Computed values

* NbMoAl10 intermetallic (P312), neutral V_{Al} center (site 5 of 5), 36 atoms per supercell, pure elements as reference: PBEsol energy of formation 2.39 eV
* orthorhombic Li2NiO2, neutral V_{Li} center, 45 atoms per supercell, pure elements as reference: r2SCAN energy of formation 2.79 eV
* barium tantalum oxide (Ba2Ta2O7) (Imma), neutral V_{Ba} center (4-fold site), 44 atoms per supercell, pure elements as reference: WC (remark: doubtful: it includes the strain energy of another functional's geometry) energy of formation 8.72 eV
* Ga2SeS (P3m1), neutral Ga vacancy (site 8 of 8), 48-atom cell, from the pure elements: PET-OMat-S+D3(BJ) (machine-learned potential) energy of formation 2.87 eV
* Tl3AsSe3 (R3m), neutral As vacancy, 28-atom cell, from the pure elements: PBE energy of formation 1.52 eV
* ordered Hf0.5Zr0.5S2 (P2/m), neutral Zr_{Hf} center, 24 atoms per supercell, pure elements as reference: r²SCAN+rVV10 (remark: doubtful: it includes the strain energy of another functional's geometry) energy of formation 0.07 eV
* 2H-CuScO2, neutral V_{Cu} center, 32 atoms per supercell, pure elements as reference: MACE-MPA-0+D3(BJ) (machine-learned potential) energy of formation 1.00 eV
* magnesium aluminum oxide (Mg3Al2O6) (R3m), neutral V_{Mg} center (site 2 of 3), 44 atoms per supercell, pure elements as reference: revPBE+D3(BJ) (remark: doubtful: it includes the strain energy of another functional's geometry) energy of formation 8.76 eV
* Si3C (P-4m2), neutral V_{C} center, 32-atom supercell, Si-rich conditions: PBE energy of formation 2.12 eV
* Ti3CN2 (P-3m1), neutral Ti vacancy (next to 3 C and 3 N), 24-atom cell, from the pure elements: MACE-MPA-0 (machine-learned potential) energy of formation 5.34 eV
* CuGaSSe (Cc), neutral S_{Se} center, +0.75% equibiaxial strain parallel to (001) ({001} of the underlying tetragonal lattice), 32-atom simulation cell, pure elements as reservoirs: PBE energy of formation -0.16 eV
* tantalum niobium carbide (TaNbC) (P3m1), neutral V_{Ta} center, 27 atoms per supercell, pure elements as reference: WC (remark: doubtful: it includes the strain energy of another functional's geometry) energy of formation 5.39 eV
* ordered Mo0.5W0.5S2 (P-6m2), neutral V_{S} center (next to 3 W), biaxially strained by -1% in the (0001) plane, supercell of 24 atoms, pure-element chemical potentials: LDA (remark: doubtful: it includes the strain energy of another functional's geometry) energy of formation 3.64 eV
* LaHg2 intermetallic (P6/mmm), neutral O_{i} center, in-plane strain: -1% biaxial, plane: (0001), cell size: 36 atoms, μ_La at the La-rich limit: r²SCAN+D4 (remark: doubtful: it includes the strain energy of another functional's geometry) energy of formation -3.57 eV
* SnSiGeO6 (P1), neutral V_{O} center (site 6 of 6), 27 atoms per supercell, pure elements as reference: MACE-MPA-0 (machine-learned potential) energy of formation 4.09 eV
* titanium gallium arsenide (Ti2GaAs3) (P-6m2), neutral Ti_{Ga} center, 24 atoms per supercell, pure elements as reference: PET-OMat-S (machine-learned potential) energy of formation -1.27 eV